Task: estimate the DFT-PBEsol result for fluorite IrO2 (space group Fm-3m).
Answer: electronic DOS in a window of about ±0.2 eV centered on the Fermi energy 0.458 states/eV per atom and average band velocity magnitude at E_F 4.699 10⁵ m/s

Q: What does DFT-PBE give for Ag1 Au4 La2 Pb1 (space group R-3m)?
A: The electronic DOS in a window of about ±0.2 eV centered on the Fermi energy is 0.396 states/eV per atom.

Q: What does r2SCAN+D3(BJ) give for Mg1 N2 Sn1 (space group P-6m2) (remark: doubtful)?
A: The electronic DOS in a window of about ±0.2 eV centered on the Fermi energy is 0.017 states/eV per atom.

Task: estimate the DFT (LDA) result for Al4 Ir3 Rh1 (space group Im-3m) (remark: doubtful).
Answer: electronic DOS in a window of about ±0.2 eV centered on the Fermi energy 0.285 states/eV per atom

Task: estimate the DFT-PBE result for Pt1 Si1 (space group F-43m).
Answer: electronic DOS in a window of about ±0.2 eV centered on the Fermi energy 0.404 states/eV per atom, average band velocity magnitude at E_F 9.551 10⁵ m/s, Hill shear modulus 2.43 GPa and E_VRH 7.23 GPa

Task: estimate the DFT-PBEsol result for Sr2TiNbO6 (space group I4/m) (-3% biaxial strain in the (001) plane).
Answer: electronic DOS in a window of about ±0.2 eV centered on the Fermi energy 0.214 states/eV per atom, strain energy per atom 24.43 meV atom⁻¹ and average of the two in-plane principal stresses (tension taken as positive) -10.46 GPa

Task: estimate the DFT-PBEsol result for Ir5 Y1 (space group P6/mmm).
Answer: electronic DOS in a window of about ±0.2 eV centered on the Fermi energy 1.252 states/eV per atom, Hill shear modulus 114.9 GPa, E_VRH 300.4 GPa, single-crystal elastic constant C11 388.8 GPa, single-crystal elastic constant C12 182.0 GPa and single-crystal elastic constant C13 168.4 GPa

Q: What does DFT-PBEsol give for ordered W0.25Mo0.75N (space group P-3m1) (under biaxial strain of +2% in the (0001) plane)?
A: The electronic DOS in a window of about ±0.2 eV centered on the Fermi energy is 0.380 states/eV per atom, the strain energy per atom is 17.21 meV atom⁻¹ and the average of the two in-plane principal stresses (tension taken as positive) is 13.80 GPa.

Task: estimate the DFT-PBEsol result for Co2PtNiSi4 (space group Pm) (-2.4% uniaxial strain along [010]).
Answer: electronic DOS in a window of about ±0.2 eV centered on the Fermi energy 0.281 states/eV per atom, strain energy per atom 1.905 meV atom⁻¹ and σ (uniaxial, tension positive) -1.703 GPa

Task: estimate the DFT-PBE result for C3 Ta2 V1 (space group I4/mmm) (+1.5% (001) biaxial strain, out-of-plane dimension fixed).
Answer: electronic DOS in a window of about ±0.2 eV centered on the Fermi energy 0.429 states/eV per atom, strain energy per atom 11.96 meV atom⁻¹ and average of the two in-plane principal stresses (tension taken as positive) 11.43 GPa

Task: estimate the rev-vdW-DF2 result for C3 Nb2 W1 (space group P-3m1) (at a pressure of 10 GPa).
Answer: electronic DOS in a window of about ±0.2 eV centered on the Fermi energy 0.400 states/eV per atom

Q: What does DFT-PBE give for C2 Ti1 V1 (space group R-3m) (under biaxial strain of -3% in the (11-20) plane)?
A: The electronic DOS in a window of about ±0.2 eV centered on the Fermi energy is 0.395 states/eV per atom, the average band velocity magnitude at E_F is 4.186 10⁵ m/s and the average of the two in-plane principal stresses (tension taken as positive) is -20.50 GPa.

Task: estimate the rSCAN result for ZrNb2MoN4 (space group P3m1) (on the lattice of ZrW2MoN4).
Answer: electronic DOS in a window of about ±0.2 eV centered on the Fermi energy 0.275 states/eV per atom

Task: estimate the DFT-PBE result for Al1 Fe1 O3 (space group R32) (remark: not the ground state).
Answer: electronic DOS in a window of about ±0.2 eV centered on the Fermi energy 0.566 states/eV per atom, spin polarization around the Fermi energy -5.08 % and maximum local spin moment 3.871 Bohr magnetons

Task: estimate the LDA+SOC result for HfZrN2 (space group P-6m2) (-1.2% biaxial strain in the (0001) plane).
Answer: electronic DOS in a window of about ±0.2 eV centered on the Fermi energy 0.268 states/eV per atom

Q: What does DFT-PBEsol give for AgAl3 (space group C2/m) (+1.6% biaxial strain in the (001) plane, other dimensions held) (remark: doubtful: the k-mesh, or the interpolation on it, may be too coarse)?
A: The electronic DOS in a window of about ±0.2 eV centered on the Fermi energy is 0.324 states/eV per atom.

Task: estimate the rev-vdW-DF2 result for Fe1 Mn5 Sn2 (space group Amm2) (under biaxial strain of -1.2% in the (010) plane).
Answer: electronic DOS in a window of about ±0.2 eV centered on the Fermi energy 0.851 states/eV per atom, spin polarization around the Fermi energy 12.76 % and maximum local spin moment 1.678 Bohr magnetons

Task: estimate the DFT-r2SCAN result for Ge3 Pd1 Pt3 Si1 (space group Pm) (at the lattice parameters of Pt3NiSiGe3).
Answer: electronic DOS in a window of about ±0.2 eV centered on the Fermi energy 0.235 states/eV per atom

Task: estimate the revPBE+D3(BJ) result for Bi1 Ga3 Li1 Tl3 (space group P4mm) (remark: doubtful).
Answer: electronic DOS in a window of about ±0.2 eV centered on the Fermi energy 0.254 states/eV per atom

Q: What does DFT-PBE give for S2 Sb1 Zr1 (space group Pmm2)?
A: The electronic DOS in a window of about ±0.2 eV centered on the Fermi energy is 0.565 states/eV per atom and the average band velocity magnitude at E_F is 3.817 10⁵ m/s.

Task: estimate the TPSS result for rock-salt HfN.
Answer: electronic DOS in a window of about ±0.2 eV centered on the Fermi energy 0.306 states/eV per atom and average band velocity magnitude at E_F 10.85 10⁵ m/s

Q: What does r2SCAN+D3(BJ)+SOC give for IrRhPt6 (space group P-6m2) (-2.4% biaxial strain in the (0001) plane)?
A: The electronic DOS in a window of about ±0.2 eV centered on the Fermi energy is 1.359 states/eV per atom.

Task: estimate the DFT-PBE result for Bi1 Ga1 Ni6 (space group Pmm2) (+4.5% (010) biaxial strain, out-of-plane dimension fixed) (remark: doubtful).
Answer: electronic DOS in a window of about ±0.2 eV centered on the Fermi energy 0.991 states/eV per atom

Q: What does optB86b-vdW give for ordered Ni2Si0.5Ge0.5 (space group P-6m2) (at the lattice parameters of Ir4SiGe)?
A: The electronic DOS in a window of about ±0.2 eV centered on the Fermi energy is 0.763 states/eV per atom.

Q: What does DFT (LDA) give for SnTe (space group R-3m) (on the lattice of GeTe) (remark: doubtful)?
A: The electronic DOS in a window of about ±0.2 eV centered on the Fermi energy is 0.131 states/eV per atom.

Q: What does LAK give for C2 Mo3 (space group P6_3/mmc) (at the lattice parameters of Ti3C2)?
A: The electronic DOS in a window of about ±0.2 eV centered on the Fermi energy is 0.588 states/eV per atom.

Q: What does vdW-DF-cx give for AlB2-type VB2 (space group P6/mmm)?
A: The electronic DOS in a window of about ±0.2 eV centered on the Fermi energy is 0.403 states/eV per atom and the average band velocity magnitude at E_F is 4.941 10⁵ m/s.

Q: What does PBE+D3 give for Al1 In1 P1 Sb1 (space group P3m1)?
A: The electronic DOS in a window of about ±0.2 eV centered on the Fermi energy is 0.086 states/eV per atom.

Task: estimate the PBE+D3(BJ) result for LiTi3S6 (space group P-3m1) (+3% biaxial strain in the (0001) plane).
Answer: electronic DOS in a window of about ±0.2 eV centered on the Fermi energy 0.458 states/eV per atom, strain energy per atom 16.42 meV atom⁻¹ and average of the two in-plane principal stresses (tension taken as positive) 4.923 GPa

Q: What does DFT-PBE give for Ag3 Pt1 (space group Pm-3m)?
A: The electronic DOS in a window of about ±0.2 eV centered on the Fermi energy is 0.325 states/eV per atom and the average band velocity magnitude at E_F is 8.791 10⁵ m/s.

Task: estimate the PW91 result for Fe1 H1 Se2 (space group Pnnm) (remark: doubtful).
Answer: electronic DOS in a window of about ±0.2 eV centered on the Fermi energy 0.458 states/eV per atom

Q: What does PBE+D3(BJ) give for S6 Sn1 Ta1 Ti1 (space group P3m1) (under biaxial strain of +1% in the (0001) plane)?
A: The electronic DOS in a window of about ±0.2 eV centered on the Fermi energy is 0.292 states/eV per atom, the strain energy per atom is 1.882 meV atom⁻¹ and the average of the two in-plane principal stresses (tension taken as positive) is 1.736 GPa.